Crystal  Symmetry  Case  Method  Remark  Result
Ag2CdSnTe3S  Cm  (010) surface  r2SCAN+rVV10  perhaps lowered by a distortion  surface energy 0.47 J/m2
B2 Mn1 V2  P4/mbm, No. 127  -  r2SCAN meta-GGA  -  bulk modulus 297 GPa
langasite-type Ca<sub>3</sub>Ga<sub>2</sub>Ge<sub>4</sub>O<sub>14</sub>  -  -  r2SCAN meta-GGA  -  volume 12.1 Å³/atom
Nb3AuZn  I4mm  (110) surface  r2SCAN meta-GGA  -  surface energy 1.75 J/m2
Fe1 La3 O6  Cmc2<sub>1</sub>, No. 36  -  a learned potential, at 300 K with vibrations, on a structure that the potential relaxed and DFT didn't  -  volume at 300 K with vibrations by a learned potential 15.82 Å³ per atom
Mn1 Zn5 Zr6  P4/mmm, No. 123  -  r2SCAN meta-GGA  -  formation energy -0.26 eV/atom
O9 P2 Te2  Cc, No. 9  -  G₀W₀@r2SCAN, before the exciton  -  theoretical band gap by G0W0, before the exciton 6.03 eV
SrVO2(PO4)  P21/c  -  r2SCAN meta-GGA  -  formation energy -2.82 eV/atom
O6 Te2 Th1  P2<sub>1</sub>/c, No. 14  temperature: 300  HSE06 hybrid DFT  -  lattice thermal conductivity in its best direction at 300 K by the Boltzmann equation in HSE06 1.83 W/(m K); mean lattice thermal conductivity with one isotope of each element at 300 K by the Boltzmann equation in HSE06 1.58 W/(m K); share of the heat-carrying phonons' scattering that is by four-phonon collisions at 300 K by the Boltzmann equation in HSE06 14.6 %; free path beyond which half of the heat is carried at 300 K by the Boltzmann equation in HSE06 25.5 nm; lattice thermal conductivity along a at 300 K by the Boltzmann equation in HSE06 1.82 W/(m K); lattice thermal conductivity along b at 300 K by the Boltzmann equation in HSE06 1.64 W/(m K)
Hf7SiO16  P1  -  r2SCAN meta-GGA  -  bulk modulus 172 GPa
Li2 O4 Si1 Sr1  I-42m, No. 121  -  r2SCAN meta-GGA  -  electronic permittivity by r2SCAN 2.87
Mn5Si3-type Zr<sub>5</sub>Si<sub>3</sub>  P6<sub>3</sub>/mcm, No. 193  -  phonons alone in r2SCAN, at 300 K  -  mean free path of electrons at 300 K in r2SCAN, with any correction for spin-orbit coupling 7.0 nm; phonon-limited resistivity at 300 K in r2SCAN, with any correction for spin-orbit coupling 38.58 μΩ cm